According to DFT-r2SCAN, Sc4MgPd5 in P4/mmm has an unscreened plasma frequency of 5.45 eV, an RMS Fermi velocity of 6.30 ×10⁵ m/s, a ρλ of 10.9 ×10⁻¹⁶ Ω m², a lowest plasma frequency ωp of 4.97 eV, a highest plasma frequency ωp in any direction of 5.68 eV and an electrical resistivity times electron mean free path (ρ·λ) for transport along the best axis of 10.2 ×10⁻¹⁶ Ω m². At the r2SCAN+U level, BaMo2O2(P2O7)2 in P21/c shows a Vzz(Ba) of 11.8 ×10²¹ V/m², a ηQ(Ba) of 0.84, an abs(CQ) for Ba of 67.1 MHz, a highest Ba NQR frequency of 37.3 MHz, a Vzz(Mo) of 2.90 ×10²¹ V/m² and a ηQ(Mo) of 0.51. According to r2SCAN+rVV10, Y2GeBr2 in P-3m1 has a calculated direct gap Eg^dir of 0.72 eV. According to DFT-r2SCAN, Zr4CN in Imma has a single-crystal elastic constant C44 of 98.0 GPa, a single-crystal elastic constant C55 of 102 GPa and a single-crystal elastic constant C66 of 21.2 GPa. According to DFT-r2SCAN, Pd4In in C2/m has a calculated band gap Eg of 0.00 eV. At the DFT-r2SCAN level, the 121Sb Mössbauer spectrum of Ca2Ni3PtSb4 in P-4m2 shows an average Mössbauer isomer shift (IS) referenced to InSb of 1.00 mm/s. According to DFT-r2SCAN, ScCoRh2C in P4/mmm has a L* of 78, an a* coordinate in CIELAB color space of -1, a color parameter b* of 0.00 and a C* of 1. According to r2SCAN+rVV10, SrIn2NpBr8 in P2/m has an E_hull of 135 meV/atom, an E_coh of 3.48 eV/atom, a density ρ of 4.43 g/cm^3 and a ΔHf (incl. SOC) of -1.469 eV/atom. At the DFT-r2SCAN level, Ta3Au in P4/mmm shows a maximum ρλ over the transport axes of 9.72 ×10⁻¹⁶ Ω m². According to DFT-r2SCAN, LaPt2In in Amm2 has a volume of 22.1 Å^3/atom. At the DFT-r2SCAN level, ordered SrPt2In0.5Ga1.5 in P-4m2 shows a single-crystal elastic constant C11 of 134 GPa, a single-crystal elastic constant C12 of 67.6 GPa, a single-crystal elastic constant C13 of 96.1 GPa, a single-crystal elastic constant C33 of 134 GPa, a single-crystal elastic constant C44 of 30.6 GPa and a single-crystal elastic constant C66 of 1.5 GPa. According to DFT-r2SCAN, AgGa4Sn in C2/m has a single-crystal elastic constant C44 of 14.2 GPa, a single-crystal elastic constant C55 of 12.4 GPa, a single-crystal elastic constant C66 of 5.8 GPa, a single-crystal elastic constant C15 of -15.3 GPa, a single-crystal elastic constant C25 of 3.9 GPa and a single-crystal elastic constant C35 of 7.4 GPa. At the DFT-r2SCAN level, Zr2TiNi in P4mm shows a real dielectric function ε1(633 nm) of -10 and an imaginary part of the dielectric constant at a wavelength of 633 nm of 24. According to r2SCAN+rVV10, Y6PtAs2Te3 in C2/m has a mean Bader effective charge QB of Y of 1.75 e, a mean Bader effective charge QB of Pt of -2.38 e, a mean Bader effective charge QB of As of -1.94 e and a mean Bader effective charge QB of Te of -1.42 e. According to DFT-r2SCAN, Ti2MnCoIr2Ga2 in P-4m2 (remark: metallic, and in good metals electrons carry most of the heat) has a B/G of 2.56, a longitudinal wave speed cL of 5.05 km/s, a sound velocity vT (shear mode) of 2.56 km/s, a mean sound velocity vm of 2.87 km/s, a Debye temp. of 355 K and a κph,min of 0.98 W/mK. At the DFT-r2SCAN level, Sr3Bi2V3O14 in P-1 shows a bulk modulus B0 of 63 GPa. At the r2SCAN+rVV10 level, CsPbBr2Cl in Cmcm shows a dNN(Pb–Cl) of 2.88 Å, a dNN(Pb–Br) of 3.05 Å and a dNN(Cs–Cl) of 3.46 Å. At the r2SCAN+U level, BiNiPoO6 in P-31c shows a volume of 12.9 Å^3/atom. At the r2SCAN+rVV10 level, C16H24B2P2 in P-1 shows a 3p orbital population per P atom (occupied states) of 2.7 and a P 3p-band center vs. VBM (occupied states) of -4.33 eV. At the r2SCAN+rVV10 level, Li(NH3)BH4 in Pnma shows a band-gap shift per unit pressure of 119 meV/GPa, a calculated bandgap volume deformation potential αV of -1.51 eV, a calculated rate of change of the minimum vertical gap with the natural logarithm of volume of -1.51 eV and a bulk modulus −V(∂P/∂V) of 12.7 GPa. At the DFT-r2SCAN level, Mo2Be3B2 in C2/m shows an unscreened plasma frequency of 3.81 eV, an RMS Fermi velocity of 4.53 ×10⁵ m/s, a ρλ of 16.4 ×10⁻¹⁶ Ω m², a lowest plasma frequency ωp of 3.31 eV, a highest plasma frequency ωp in any direction of 4.06 eV and an electrical resistivity times electron mean free path (ρ·λ) for transport along the best axis of 14.8 ×10⁻¹⁶ Ω m². According to DFT-r2SCAN, CaLaCu10 in Pmmm has a mean Bader effective charge QB of Ca of 1.40 e, a mean Bader effective charge QB of La of 1.47 e and a mean Bader effective charge QB of Cu of -0.29 e. According to DFT-r2SCAN, Cr3Ni12Cu in P4/mmm has a net magnetic moment μ of 0.28 μB/atom. At the DFT-r2SCAN level, Sc2TiZnO in P4/mmm shows a Vzz(Sc) of 1.63 ×10²¹ V/m², a ηQ(Sc) of 0.83, an abs(CQ) for Sc of 8.67 MHz, a highest Sc NQR frequency of 1.72 MHz, a Vzz(Ti) of -3.91 ×10²¹ V/m² and a ηQ(Ti) of 0.00.